1. Al3 Ge2 Mg3 Zn1 (space group P-62m), (10-10)-oriented surface, 11.7 Å film: r2SCAN+rVV10 work function 3.77 eV
2. N1 S1 Zr4 (space group I41md), (110)-oriented surface, 8.4 Å film: r2SCAN+SOC work function 3.07 eV
3. Ir1 La6 Sn2 (space group P-62m), (10-10)-oriented surface, 14.7 Å film: vdW-DF-cx work function 1.77 eV
4. Au1 Ba1 Mg2, (001)-oriented slab, about 13 Å thick (on the ordered crystal's own axes), with Cd for the outermost Mg: DFT-PBEsol work function 3.45 eV
5. Cu2 Mo1 Ti3 (space group P4/mmm), (101)-oriented surface, 11.8 Å film: DFT-HSE06 work function 3.91 eV
6. Lu1 Sn2 Zn1, (100)-oriented slab, about 8 Å thick, with Y for the outermost Lu: SG4 work function 3.70 eV
7. La1 Si4 Sr1 (space group I-4m2), (100)-oriented surface, 4.4 Å film: r2SCAN+SOC work function 3.00 eV
8. Al5 Ir1 Ni2 Rh2 (space group R3m), (11-20)-oriented surface, 4.2 Å film: N12 work function 4.60 eV
9. Au5 Sc1 (space group P-62m), (10-10)-oriented surface, 13.0 Å film: DFT-PBEsol work function 4.83 eV
10. Y3PSe2, (10-10) film, about 14 Å thick ({211} on the underlying cubic axes), with Sc for the outermost Y: HISS work function 3.69 eV
11. Ba1 Cu2 Mg1 (space group R-3m), (11-20)-oriented surface, 4.5 Å film: TM work function 3.00 eV
12. Ag1 Cu1 Mg1 (space group P4/nmm), (001)-oriented surface, 10.0 Å film: r2SCAN+SOC work function 4.06 eV
13. Ge1 Pd5 Ru1 Si2 (space group Amm2), (110)-oriented surface, 6.9 Å film: r2SCAN+SOC work function 4.60 eV
14. IrRhAl4, (010) film, about 7 Å thick (on the ordered crystal's own axes), with Ni for the outermost Al: DFT-PBEsol work function 4.92 eV
15. Nb1 Ti5 (space group Amm2), (010)-oriented surface, 6.5 Å film: DFT-HSE06 work function 3.34 eV
16. Al5 Ti6 W1 (space group Cmmm), (010)-oriented surface, 6.2 Å film: DFT-PBEsol work function 4.41 eV